Relaxed structures from a DFT study of Sb on Al's site at the Sb core of the 30° Shockley partial in AlSb (F-43m)

They can include metastable forms and reference structures, such as a clean host or a free molecule. Learned potentials proposed many of the starting structures, and made any amorphous part.

The defect in the dipole's cell (Al287Sb289, charge -1, net moment 1 μB), relaxed in r2SCAN:
576
Lattice="23.3494 -21.4254 1.0394 22.1577 21.4254 -0.9375 0 0 17.4789" pbc="T T T"
Sb 13.616 10.247 -0.404
Al 16.158 11.13 -0.264
Al 31.301 11.16 -0.32
Sb 18.741 6.689 -0.218
Sb 26.318 6.675 -0.177
Al 21.269 7.569 -0.178
Al 28.832 7.564 -0.234
Sb 21.24 10.243 -0.187
Sb 28.799 10.236 -0.234
Al 23.765 11.131 -0.178
Sb 16.184 13.811 -0.231
Al 26.289 14.699 -0.161
Al 26.392 4.002 -0.121
Sb 23.768 13.807 -0.132
Al 18.723 14.696 -0.149
Sb 18.785 17.372 -0.051
Sb 26.318 17.376 -0.067
Al 21.322 18.279 -0.017
Al 14.153 -3.162 0.228
Al 29.271 -3.119 0.249
Sb 31.914 -7.565 0.419
Sb 11.728 -4.245 0.424
Sb 34.464 -3.911 0.416
Al 11.702 -6.868 0.466
Al 34.445 -6.616 0.523
Sb 9.145 -7.608 0.662
Al 6.684 -3.168 0.819
Al 37.023 -3.067 0.915
Sb 6.795 -0.466 1.039
Al 4.312 0.477 1.139
Sb 44.86 -0.465 1.195
Al 42.371 0.45 1.249
Sb 37.188 -0.407 1.376
Sb 4.606 3.142 1.353
Al 7.176 3.976 1.406
Sb 7.25 6.664 1.516
Sb 10.512 -0.652 1.567
Al 37.576 4.079 1.621
Sb 37.622 6.74 1.658
Al 9.801 7.535 1.692
Sb 12.458 3.046 1.816
Sb 35.069 3.26 1.812
Al 32.59 7.627 1.807
Sb 32.575 10.286 1.834
Al 12.347 11.167 1.757
Al 14.976 3.999 1.937
Sb 14.919 6.679 1.858
Sb 30.098 6.684 1.942
Sb 17.434 10.246 1.934
Al 30.161 4.007 2.006
Sb 22.538 6.679 2.014
Al 17.453 7.568 1.954
Al 25.058 7.568 2.008
Sb 25.028 10.243 2.002
Al 19.968 11.13 1.995
Al 27.547 11.137 1.96
Sb 19.98 13.806 2.039
Sb 27.546 13.812 2.005
Sb 32.74 -0.454 2.119
Al 12.861 0.393 2.106
Sb 20.089 3.119 2.054
Sb 27.657 3.11 2.068
Al 22.608 4.004 2.073
Al 22.508 14.698 2.062
Al 25.078 18.279 2.145
Sb 25.309 -0.459 2.211
Sb 17.761 -0.448 2.237
Al 20.258 0.449 2.214
Al 27.817 0.437 2.177
Sb 22.553 17.374 2.161
Sb 20.391 -18.296 2.405
Al 22.911 -17.389 2.374
Sb 22.99 -14.714 2.448
Sb 20.476 -7.574 2.45
Al 22.995 -6.687 2.439
Sb 15.386 -4.028 2.438
Sb 22.935 -4.014 2.359
Al 17.885 -3.122 2.365
Al 25.455 -3.129 2.371
Al 17.974 -13.804 2.506
Al 25.517 -13.819 2.461
Sb 17.981 -11.135 2.524
Sb 25.548 -11.143 2.483
Al 28.083 -10.266 2.536
Al 20.497 -10.247 2.478
Sb 28.076 -7.587 2.498
Al 15.43 -6.7 2.515
Sb 30.566 -4.014 2.476
Al 10.447 -3.181 2.503
Al 33.091 -3.078 2.531
Al 30.608 -6.692 2.579
Al 35.051 0.721 2.622
Sb 33.169 -11.19 2.687
Al 12.946 -10.291 2.659
Sb 12.937 -7.634 2.675
Sb 35.716 -7.56 2.74
Al 7.898 -6.695 2.869
Al 38.265 -6.704 2.983
Sb 7.935 -4.017 2.97
Sb 38.321 -4.025 3.076
Al 40.882 -3.146 3.182
Sb 3.034 -0.461 3.276
Al 0.55 0.459 3.317
Sb 41.136 -0.477 3.417
Sb 8.342 0.237 3.433
Al 38.642 0.396 3.515
Sb 8.474 3.137 3.636
Sb 38.797 3.097 3.755
Al 11.109 3.89 3.945
Sb 11.074 6.601 3.907
Al 36.369 7.616 3.86
Al 33.869 4.184 4.008
Sb 33.831 6.823 3.998
Al 13.613 7.545 4.02
Sb 13.612 10.242 3.968
Al 31.317 11.155 4.039
Al 28.838 7.577 4.131
Sb 28.805 10.249 4.133
Al 16.153 11.133 4.108
Sb 16.173 13.817 4.143
Sb 16.268 3.114 4.159
Sb 31.428 3.109 4.177
Al 18.799 4.001 4.221
Al 26.391 4.002 4.246
Sb 18.732 6.677 4.153
Sb 26.326 6.677 4.19
Al 21.261 7.561 4.192
Sb 21.235 10.236 4.181
Al 23.76 11.126 4.191
Sb 23.764 13.801 4.235
Al 18.714 14.697 4.227
Al 26.285 14.694 4.207
Al 31.522 0.412 4.328
Sb 23.881 3.111 4.268
Sb 18.767 17.374 4.332
Sb 26.315 17.368 4.302
Sb 13.919 -0.473 4.428
Sb 21.541 -0.452 4.397
Sb 29.024 -0.461 4.406
Al 16.429 0.444 4.381
Al 24.044 0.439 4.385
Al 21.303 18.282 4.362
Al 21.662 -3.123 4.531
Sb 24.151 -18.289 4.556
Al 19.139 -17.4 4.606
Al 26.687 -17.375 4.578
Al 21.731 -13.822 4.64
Sb 24.264 -7.581 4.633
Al 19.212 -6.687 4.633
Sb 19.153 -4.016 4.554
Sb 26.736 -4.026 4.579
Al 14.108 -3.14 4.614
Al 29.259 -3.124 4.625
Sb 19.214 -14.721 4.675
Sb 26.777 -14.702 4.65
Al 29.326 -13.842 4.726
Sb 29.364 -11.156 4.734
Sb 21.754 -11.145 4.661
Al 24.277 -10.256 4.664
Al 16.723 -10.248 4.717
Sb 16.701 -7.58 4.692
Al 26.792 -6.7 4.667
Sb 14.218 -11.154 4.82
Al 31.904 -10.263 4.848
Sb 31.918 -7.566 4.788
Al 11.644 -6.681 4.829
Sb 11.601 -3.997 4.782
Sb 34.481 -3.911 4.78
Al 34.451 -6.618 4.889
Sb 9.146 -7.604 5.021
Al 6.665 -3.135 5.211
Al 35.109 0.72 5.236
Al 37.062 -3.102 5.265
Al 4.18 0.5 5.504
Sb 6.587 -0.485 5.63
Sb 44.804 -0.46 5.596
Sb 37.417 -0.476 5.725
Al 42.308 0.446 5.657
Sb 4.585 3.148 5.725
Al 7.163 3.981 5.839
Sb 7.241 6.67 5.88
Al 37.603 4.08 5.958
Sb 37.632 6.739 6.02
Sb 35.113 3.236 6.136
Al 9.797 7.528 6.065
Al 12.343 11.166 6.128
Sb 12.418 3.058 6.203
Sb 14.907 6.668 6.233
Al 32.584 7.64 6.209
Sb 32.571 10.297 6.217
Al 14.957 3.984 6.314
Al 30.152 4.014 6.341
Sb 30.093 6.69 6.31
Al 17.444 7.559 6.323
Sb 17.431 10.238 6.302
Al 27.537 11.119 6.331
Sb 20.087 3.115 6.423
Sb 27.65 3.11 6.436
Al 22.607 3.999 6.443
Sb 22.535 6.673 6.383
Al 25.055 7.559 6.375
Sb 25.019 10.231 6.371
Al 19.965 11.123 6.364
Sb 19.98 13.799 6.405
Sb 27.526 13.788 6.376
Al 22.507 14.695 6.43
Sb 32.958 -0.394 6.472
Sb 22.554 17.37 6.526
Al 25.074 18.286 6.508
Sb 17.752 -0.452 6.556
Sb 25.281 -0.463 6.596
Al 12.641 0.412 6.619
Al 20.253 0.444 6.554
Al 27.777 0.437 6.575
Sb 22.931 -4.017 6.731
Al 17.875 -3.123 6.724
Al 25.45 -3.133 6.743
Sb 20.374 -18.298 6.78
Al 22.897 -17.388 6.751
Sb 22.985 -14.712 6.82
Al 25.514 -13.816 6.838
Al 20.499 -10.247 6.849
Sb 20.475 -7.575 6.822
Al 22.993 -6.69 6.81
Sb 15.377 -4.031 6.796
Sb 30.592 -3.993 6.839
Al 17.98 -13.801 6.872
Sb 17.983 -11.132 6.894
Sb 25.55 -11.139 6.854
Al 28.087 -10.26 6.906
Sb 28.087 -7.579 6.866
Al 15.427 -6.701 6.876
Al 30.621 -6.677 6.945
Al 33.122 -3.044 6.888
Al 12.938 -10.271 6.999
Sb 12.922 -7.61 6.98
Sb 33.168 -11.195 7.056
Sb 35.711 -7.56 7.113
Al 10.384 -3.236 7.072
Al 7.881 -6.75 7.233
Sb 7.884 -4.096 7.337
Al 38.257 -6.7 7.365
Sb 38.301 -4.019 7.475
Sb 10.372 -0.635 7.473
Al 40.86 -3.136 7.566
Sb 2.994 -0.458 7.669
Al 0.529 0.464 7.702
Al 8.002 0.455 7.697
Sb 41.042 -0.459 7.839
Al 38.54 0.473 7.972
Sb 8.462 3.093 8.019
Sb 38.779 3.146 8.14
Al 36.367 7.613 8.22
Al 11.064 3.904 8.325
Al 33.867 4.061 8.35
Sb 11.069 6.61 8.286
Sb 13.613 10.244 8.337
Sb 33.856 6.731 8.354
Al 13.606 7.548 8.393
Al 31.302 11.154 8.414
Sb 16.276 3.107 8.527
Sb 31.392 3.136 8.534
Sb 18.734 6.681 8.522
Al 28.831 7.562 8.504
Sb 28.798 10.233 8.504
Al 16.155 11.127 8.477
Sb 16.181 13.809 8.509
Al 31.608 0.473 8.614
Sb 23.879 3.107 8.639
Al 18.799 4.006 8.588
Al 26.391 4 8.618
Sb 26.317 6.672 8.561
Al 21.263 7.563 8.561
Sb 21.235 10.238 8.552
Al 23.761 11.127 8.56
Sb 23.763 13.803 8.605
Al 18.72 14.694 8.593
Al 26.283 14.7 8.575
Sb 29.103 -0.452 8.738
Al 16.518 0.438 8.74
Sb 18.779 17.369 8.692
Sb 26.316 17.376 8.666
Al 21.314 18.278 8.729
Sb 14.044 -0.476 8.767
Sb 21.504 -0.454 8.765
Al 24.011 0.434 8.761
Sb 24.146 -18.285 8.928
Sb 19.139 -4.016 8.92
Sb 26.746 -4.019 8.945
Al 21.65 -3.125 8.9
Al 19.138 -17.393 8.985
Al 26.683 -17.377 8.957
Sb 19.213 -14.715 9.047
Sb 26.776 -14.703 9.025
Al 21.731 -13.82 9.014
Sb 21.758 -11.144 9.031
Al 24.281 -10.254 9.035
Sb 24.27 -7.578 9.002
Al 19.201 -6.688 9.001
Al 26.799 -6.695 9.034
Al 14.114 -3.151 8.981
Al 29.273 -3.12 8.987
Al 29.326 -13.841 9.1
Sb 29.362 -11.154 9.104
Al 16.714 -10.254 9.085
Sb 16.689 -7.584 9.059
Sb 14.2 -11.145 9.174
Al 31.902 -10.263 9.216
Sb 31.914 -7.566 9.158
Al 11.685 -6.813 9.211
Sb 11.672 -4.182 9.186
Sb 34.464 -3.912 9.156
Al 34.445 -6.616 9.262
Sb 9.146 -7.62 9.393
Al 6.671 -3.134 9.552
Al 37.023 -3.066 9.657
Sb 6.735 -0.457 9.844
Al 4.274 0.471 9.848
Sb 44.827 -0.467 9.977
Al 42.348 0.451 10.011
Sb 37.19 -0.407 10.119
Sb 4.604 3.139 10.09
Al 7.179 3.999 10.19
Sb 7.242 6.683 10.259
Al 37.576 4.079 10.359
Sb 37.622 6.739 10.391
Al 9.796 7.541 10.438
Al 32.59 7.623 10.545
Al 12.346 11.169 10.498
Sb 12.437 3.055 10.556
Sb 35.069 3.261 10.552
Sb 14.914 6.674 10.6
Sb 32.574 10.281 10.571
Al 14.962 3.992 10.676
Al 30.161 4.006 10.743
Sb 30.098 6.681 10.68
Al 17.449 7.564 10.693
Al 25.053 7.56 10.747
Sb 17.433 10.243 10.674
Sb 25.019 10.232 10.741
Al 19.967 11.129 10.734
Al 27.537 11.121 10.698
Sb 27.529 13.79 10.74
Sb 10.352 -0.647 10.842
Sb 20.085 3.114 10.791
Sb 27.657 3.108 10.805
Al 22.605 3.999 10.812
Sb 22.533 6.673 10.753
Sb 19.982 13.806 10.779
Al 22.511 14.699 10.801
Sb 25.312 -0.461 10.941
Sb 32.74 -0.453 10.858
Al 12.747 0.404 10.924
Al 20.249 0.444 10.942
Al 27.819 0.435 10.912
Sb 22.562 17.375 10.9
Al 25.088 18.287 10.879
Sb 17.75 -0.454 10.959
Al 22.903 -17.385 11.124
Sb 22.936 -4.017 11.093
Al 17.878 -3.126 11.101
Al 25.456 -3.131 11.108
Sb 20.383 -18.295 11.15
Sb 22.987 -14.711 11.193
Al 17.974 -13.806 11.245
Al 25.515 -13.818 11.212
Sb 25.547 -11.142 11.227
Al 20.497 -10.249 11.216
Sb 20.477 -7.577 11.184
Sb 28.076 -7.586 11.238
Al 22.995 -6.689 11.176
Sb 15.379 -4.034 11.17
Sb 30.566 -4.014 11.215
Sb 17.981 -11.137 11.259
Al 28.083 -10.265 11.278
Al 15.429 -6.705 11.251
Al 30.608 -6.692 11.318
Al 10.395 -3.23 11.343
Al 33.09 -3.077 11.27
Sb 33.169 -11.185 11.427
Al 12.945 -10.297 11.387
Sb 12.936 -7.642 11.394
Al 35.051 0.722 11.363
Sb 35.716 -7.558 11.48
Al 7.884 -6.746 11.598
Al 38.265 -6.703 11.724
Sb 7.896 -4.09 11.684
Sb 38.32 -4.024 11.818
Al 40.882 -3.146 11.927
Sb 3.062 -0.456 12.03
Al 8.196 0.413 11.96
Al 0.573 0.458 12.076
Sb 41.127 -0.477 12.179
Al 38.635 0.398 12.267
Sb 8.497 3.074 12.361
Sb 38.793 3.1 12.498
Al 36.369 7.61 12.595
Al 11.08 3.906 12.674
Al 33.867 4.184 12.748
Sb 11.08 6.613 12.65
Sb 33.829 6.823 12.739
Sb 13.617 10.248 12.707
Al 13.614 7.551 12.76
Al 16.156 11.136 12.848
Al 31.315 11.139 12.78
Sb 16.272 3.108 12.894
Sb 31.426 3.108 12.916
Sb 18.733 6.677 12.891
Sb 26.324 6.674 12.928
Al 21.262 7.562 12.931
Al 28.837 7.571 12.87
Sb 21.237 10.238 12.92
Sb 28.802 10.241 12.872
Al 23.762 11.128 12.93
Sb 16.178 13.821 12.883
Al 26.293 14.699 12.943
Sb 23.882 3.109 13.005
Al 18.8 4.002 12.958
Al 26.391 4 12.984
Sb 23.771 13.805 12.974
Al 18.719 14.7 12.967
Sb 26.338 17.376 13.034
Sb 21.552 -0.454 13.118
Sb 29.022 -0.462 13.144
Al 16.465 0.44 13.121
Al 24.052 0.438 13.116
Al 31.519 0.412 13.066
Sb 18.776 17.376 13.073
Al 21.315 18.283 13.101
Sb 13.967 -0.486 13.161
Sb 24.158 -18.288 13.297
Al 26.7 -17.388 13.319
Sb 19.158 -4.02 13.284
Sb 26.734 -4.026 13.318
Al 21.666 -3.125 13.266
Al 19.136 -17.398 13.351
Sb 19.212 -14.719 13.417
Sb 26.782 -14.71 13.396
Al 21.729 -13.821 13.384
Sb 21.752 -11.144 13.402
Al 24.276 -10.254 13.406
Sb 16.705 -7.587 13.425
Sb 24.262 -7.58 13.374
Al 19.214 -6.691 13.369
Al 26.791 -6.7 13.407
Al 14.117 -3.156 13.355
Al 29.258 -3.124 13.364
Al 29.326 -13.834 13.472
Sb 14.219 -11.163 13.548
Sb 29.363 -11.149 13.477
Al 16.724 -10.254 13.453
Sb 31.918 -7.562 13.528
Sb 11.633 -4.085 13.536
Sb 34.48 -3.909 13.52
Al 31.904 -10.258 13.588
Al 11.66 -6.75 13.575
Al 34.451 -6.615 13.629
Sb 9.145 -7.624 13.758
Al 6.703 -3.152 13.91
Al 37.06 -3.101 14.006
Al 35.102 0.723 13.978
Sb 6.884 -0.473 14.132
Al 4.393 0.46 14.19
Sb 44.829 -0.461 14.349
Al 42.326 0.447 14.407
Sb 37.407 -0.475 14.471
Sb 4.635 3.132 14.452
Al 7.207 3.988 14.533
Sb 7.254 6.674 14.62
Al 37.6 4.083 14.699
Sb 37.629 6.742 14.761
Al 9.803 7.539 14.802
Sb 12.427 3.055 14.929
Sb 35.11 3.238 14.877
Al 12.347 11.171 14.867
Al 14.965 3.984 15.048
Sb 14.913 6.669 14.97
Al 32.582 7.637 14.952
Sb 17.435 10.242 15.041
Sb 32.57 10.294 14.962
Al 30.15 4.012 15.082
Sb 22.538 6.676 15.121
Sb 30.092 6.688 15.05
Al 17.449 7.562 15.062
Al 25.057 7.56 15.113
Sb 25.02 10.232 15.11
Al 19.97 11.127 15.103
Al 27.538 11.117 15.069
Sb 19.989 13.804 15.145
Sb 27.526 13.786 15.116
Sb 32.952 -0.393 15.213
Sb 20.095 3.118 15.16
Sb 27.648 3.11 15.176
Al 22.612 4.003 15.181
Al 22.518 14.701 15.168
Al 25.102 18.288 15.241
Sb 17.811 -0.457 15.276
Sb 25.279 -0.462 15.335
Al 20.296 0.448 15.284
Al 27.775 0.436 15.314
Sb 22.574 17.377 15.263
Al 12.766 0.42 15.357
Sb 20.38 -18.297 15.521
Al 22.905 -17.391 15.491
Sb 15.403 -4.047 15.525
Sb 22.93 -4.016 15.47
Al 17.897 -3.128 15.459
Al 25.45 -3.132 15.482
Sb 22.987 -14.714 15.562
Al 17.977 -13.8 15.613
Al 25.517 -13.819 15.578
Sb 17.981 -11.132 15.635
Sb 25.55 -11.141 15.595
Al 28.086 -10.259 15.649
Al 20.497 -10.245 15.59
Sb 20.474 -7.574 15.562
Sb 28.085 -7.577 15.608
Al 15.439 -6.716 15.613
Al 22.992 -6.688 15.55
Sb 30.59 -3.992 15.58
Al 33.12 -3.043 15.628
Al 12.948 -10.306 15.739
Sb 12.945 -7.655 15.72
Al 30.62 -6.676 15.686
Sb 33.172 -11.187 15.796
Al 10.416 -3.355 15.798
Sb 35.713 -7.556 15.852
Al 7.883 -6.763 15.97
Al 38.26 -6.698 16.104
Sb 7.884 -4.106 16.068
Sb 38.303 -4.017 16.213
Sb 10.492 -0.729 16.172
Al 40.863 -3.135 16.303
Sb 3.137 -0.455 16.368
Al 8.117 0.437 16.358
Al 0.632 0.454 16.417
Sb 41.041 -0.458 16.575
Al 38.539 0.475 16.711
Sb 8.501 3.081 16.731
Sb 38.78 3.149 16.88
Sb 11.08 6.612 17.02
Al 36.367 7.61 16.966
Al 11.094 3.907 17.063
Al 33.865 4.061 17.092
Sb 33.855 6.731 17.097
Al 13.614 7.552 17.129
Sb 16.292 3.117 17.264
Sb 31.39 3.136 17.275
Al 18.812 4.015 17.326
Al 31.604 0.473 17.356
Sb 23.88 3.109 17.379
Sb 14.179 -0.482 17.471
Sb 21.512 -0.451 17.513
Sb 29.098 -0.452 17.48
Al 24.017 0.436 17.505
Al 16.622 0.458 17.459
Al 21.656 -3.122 17.641
Sb 24.17 -18.291 17.66
Al 19.139 -17.392 17.723
Al 26.708 -17.391 17.673
Sb 24.268 -7.576 17.742
Al 19.204 -6.688 17.743
Sb 19.146 -4.015 17.663
Sb 26.744 -4.017 17.686
Sb 19.211 -14.714 17.787
Sb 26.787 -14.714 17.759
Al 21.73 -13.819 17.752
Al 29.333 -13.846 17.834
Sb 29.365 -11.158 17.845
Sb 21.756 -11.143 17.771
Al 16.714 -10.255 17.828
Al 24.279 -10.252 17.773
Sb 16.693 -7.585 17.804
Al 26.797 -6.693 17.775
Sb 14.202 -11.15 17.927
Al 31.903 -10.262 17.956
